First-principles data

When a Ga atom (bonded to 4 O; 3.67 Å from the defect) at an O vacancy holding one H (charge -1; as H on metal; the missing O was bonded to 1 Ga and 2 Zn; nearest metals Zn at 1.3 Å, Zn at 1.6 Å, Ga at 1.7 Å, In at 3.1 Å and Zn at 3.5 Å) in low-density a-InGaZnO4 (ρ = 5.24 g/cm³) is calculated with HSE06 on r²SCAN geometries (remark: such values missed their lab check; a learned potential made the glass; metals trap two of the electrons, and in HSE06 such forms are almost never as stable as charge +1; the sign means little, as η is near 1), the ⁷¹Ga QCC (C_Q) is 14.5 MHz.